Formula & Symmetry & Case & lab value & Functional & Remark & Result \\
\hline
monazite-type CaSeO4 & P21/c & N substituting for O (site 4 of 4), 1 in 16 & - & TPSSh & - & calculated widest gap in the density of states around EF 2.366 eV; calculated energy separation between the highest filled and lowest empty states 2.366 eV; net spin magnetisation per cell 1 μ_B; maximum local spin moment 0.577 μ_B \\
Al7 As1 P6 & Imm2 & neutral V_{Al} center (site 2 of 4), 28-atom host supercell & - & PBEsol+D3(BJ) & doubtful: the moment doesn't fit the electron count, so bands are partly filled on this k-mesh & calculated widest gap in the density of states around EF 0.796 eV; calculated energy separation between the highest filled and lowest empty states 0.000 eV \\
Br6 Mn1 Na2 Pb1 & R3 & neutral V_{Br} center (site 1 of 2), 30-atom host supercell & - & r²SCAN & - & calculated widest gap in the density of states around EF 1.817 eV; calculated energy separation between the highest filled and lowest empty states 0.875 eV \\
ordered Sn0.5Si1.5GeC & C2 & neutral V_{Si} center (site 2 of 2), 32-atom host supercell & - & TPSSh & doubtful & calculated widest gap in the density of states around EF 0.226 eV; calculated energy separation between the highest filled and lowest empty states 0.226 eV \\
Ca1 Cs2 H4 & I4/mmm & - & - & HSE06 & - & calculated widest gap in the density of states around EF 4.072 eV; calculated energy separation between the highest filled and lowest empty states 4.072 eV \\
Cd1 O4 S1 & Cmcm & N_{O} center (2-fold site), 1 out of 24 & - & EV93 & doubtful & calculated widest gap in the density of states around EF 2.019 eV \\
Al2 Ca1 O4 & P2_1/m & Ta_{Ca} center, 1 out of 4 & - & LDA & - & calculated widest gap in the density of states around EF 3.717 eV; calculated energy separation between the highest filled and lowest empty states 0.000 eV \\
Ca1 O6 V2 & C2/c & - & - & HSE06 & - & calculated widest gap in the density of states around EF 4.827 eV; calculated energy separation between the highest filled and lowest empty states 4.827 eV \\
Ta1 Te2 & - & vanadium incorporated on the Ta sublattice in a sheet, 1 out of 12 & - & HISS & - & calculated widest gap in the density of states around EF 0.396 eV; calculated energy separation between the highest filled and lowest empty states 0.396 eV; net spin magnetisation per cell 12 μ_B; maximum local spin moment 2.456 μ_B \\
ordered Sr0.5Ca0.5PbTe2 & P2/m & Al_{Pb} center (site 1 of 2), 1 out of 8 & - & vdW-DF & doubtful: the moment doesn't fit the electron count, so bands are partly filled on this k-mesh & calculated widest gap in the density of states around EF 0.786 eV; calculated energy separation between the highest filled and lowest empty states 0.000 eV \\
ordered Mg2.5Zn0.5N2 & Pmmn & S_{N} center (6-fold site), 1 out of 16 & - & PBEsol & - & calculated widest gap in the density of states around EF 0.810 eV; calculated energy separation between the highest filled and lowest empty states 0.000 eV \\
elpasolite Cs2NaSbCl6 & - & neutral Li_{i} center, 30-atom host supercell & - & r2SCAN+D3(BJ)-ATM & doubtful & calculated widest gap in the density of states around EF 1.854 eV \\
Ag2 O4 Si1 Zn1 & Pc & - & - & HSE06 & - & calculated widest gap in the density of states around EF 2.239 eV; calculated energy separation between the highest filled and lowest empty states 2.239 eV \\
Rb2PdH4 & P42/mnm & - & - & HSE06 & - & calculated widest gap in the density of states around EF 4.318 eV; calculated energy separation between the highest filled and lowest empty states 4.318 eV \\
F5 Mn1 Sr1 & C2/c & - & - & GAM & not the ground state & calculated widest gap in the density of states around EF 1.796 eV; calculated energy separation between the highest filled and lowest empty states 0.086 eV \\
Sb2 Se2 Te1 & R-3m & Br_{Te} center, 1 out of 7 & - & optB88-vdW & - & calculated widest gap in the density of states around EF 0.340 eV; calculated energy separation between the highest filled and lowest empty states 0.000 eV \\
Ba1 I1 Pb1 & - & neutral V_{I} center in a sheet, 24-atom host supercell & - & PBEsol & - & calculated widest gap in the density of states around EF 0.216 eV \\
Cd5Hg3Te8 & P-4 & S substituting for Te (next to 2 Cd and 2 Hg), 6.25% S & - & HSEsol & - & calculated widest gap in the density of states around EF 0.864 eV; calculated energy separation between the highest filled and lowest empty states 0.864 eV \\
high-temperature BaSiO3 & - & Ge_{Si} center, Ge doping level: 25% & - & TPSSh & - & calculated widest gap in the density of states around EF 5.493 eV; calculated energy separation between the highest filled and lowest empty states 5.493 eV \\
chalcopyrite AgGaS2 & I-42d & Bi substituting for Ag, 25% Bi & undoped AgGaS2 (I-42d): band gap = 2.6 eV & HSE06 & doubtful: a hybrid seldom loses a moment, so this one has probably kept a false state from its start & calculated widest gap in the density of states around EF 1.463 eV; calculated energy separation between the highest filled and lowest empty states 0.000 eV; net spin magnetisation per cell 0.001 μ_B; maximum local spin moment 0.001 μ_B \\
Al1 Li1 Si1 & F-43m & As_{Si} center, 1 out of 16 & - & HSE06 & - & calculated widest gap in the density of states around EF 0.273 eV; calculated energy separation between the highest filled and lowest empty states 0.000 eV \\
Cu1 H2 O6 Se2 & P2_1/c & Al_{Cu} center, 1 out of 4 & - & PBEsol & not the ground state & calculated widest gap in the density of states around EF 1.271 eV; calculated energy separation between the highest filled and lowest empty states 0.000 eV \\
M-YNbO4 & - & - & optical gap = 4.4 eV (luminescence excitation spectrum) & DD-RSH-CAM & - & calculated widest gap in the density of states around EF 6.376 eV; calculated energy separation between the highest filled and lowest empty states 6.376 eV \\
ordered In0.625Ga0.375Te0.125Se0.875 & Pm & As_{Se} center (site 1 of 7), As doping level: 14.3% & - & r²SCAN & - & calculated widest gap in the density of states around EF 0.478 eV; calculated energy separation between the highest filled and lowest empty states 0.000 eV \\